Simulation summary

## Sr₄Sb₂O in I4mm, uniaxial strain ∥ [001]: +2%
PBEsol results
remark: doubtful
static dielectric constant: 20.6

## BaCu₂SiS₄ in I-42m
MACE-MPA-0 (machine-learned potential) results
formation energy: -0.87 eV/atom